## cubic RbCdF3 [Pm-3m]
DFT-r2SCAN results
formation enthalpy: -2.71 eV per atom

## NaPbF3 [R3c]
DFT-r2SCAN results
formation enthalpy: -2.70 eV per atom